r²SCAN run on Ti3C2O (space group P63/mmc, #194) finished: magnetic moment = 0.00 μB/atom
r²SCAN run on SrGa2 (space group I41/amd, #141) finished: magnetic moment = 0.00 μB/atom
r²SCAN run on Li2Hg3 (space group P4/mbm, #127) finished: magnetic moment = 0.00 μB/atom
r²SCAN run on CuBe2BS4 (space group P-421m, #113) finished: magnetic moment = 0.00 μB/atom
r²SCAN run on Ca2Ti3O8 (space group P2/m, #10) finished: magnetic moment = 0.00 μB/atom
r2SCAN+rVV10 run on SeCl2 (space group C2, #5) finished: magnetic moment = 0.00 μB/atom
rev-vdW-DF2 run on CsBiF4 (space group Pnma, #62) finished: magnetic moment = 0.00 μB/atom
r²SCAN run on Lu2NbMoC4 (space group R-3m, #166) finished: magnetic moment = 0.00 μB/atom
r²SCAN run on cubic perovskite SrIrO3 (space group Pm-3m, #221) finished: magnetic moment = 0.00 μB/atom
r2SCAN+D4 run on HCN (space group Imm2, #44) finished: magnetic moment = 0.00 μB/atom
r2SCAN+rVV10 run on HP3-SiS2 finished: magnetic moment = 0.00 μB/atom
r²SCAN run on Pd4Al3Si (space group R3, #146) finished: magnetic moment = 0.00 μB/atom
r²SCAN run on NaCa2Cu3Sb3 (space group Pnma, #62) finished: magnetic moment = 0.00 μB/atom
GGA-PBE run on Mg3Ir (space group P63/mmc, #194) finished: magnetic moment = 0.00 μB/atom
r²SCAN run on LuMgF5 (space group C2/c) finished: magnetic moment = 0.00 μB/atom
vdW-DF-cx run on ScI2F (space group Immm, #71) finished: magnetic moment = 0.00 μB/atom
r2SCAN+rVV10 run on ZnSbBr4 (space group P-42c, #112) finished: magnetic moment = 0.00 μB/atom
rev-vdW-DF2 run on IBr (space group Cmcm) finished: magnetic moment = 0.00 μB/atom
r2SCAN+rVV10 run on wurtsalt ZnZrN2 (space group P3m1) finished: magnetic moment = 0.00 μB/atom
r2SCAN+D4 run on Ga4GeSiS4 (space group R3m, #160) finished: magnetic moment = 0.00 μB/atom
r²SCAN run on Sr7NiGe (space group P-6m2, #187) finished: magnetic moment = 0.10 μB/atom
GGA-PBE run on Sr3Al2Si4 (space group P-3m1, #164) finished: magnetic moment = 0.00 μB/atom
GGA-PBEsol run on LiTi3Al4 (space group P4/mmm, #123) finished: magnetic moment = 0.00 μB/atom
r2SCAN+rVV10 run on CuGe2P3 (space group Cc, #9) finished: magnetic moment = 0.00 μB/atom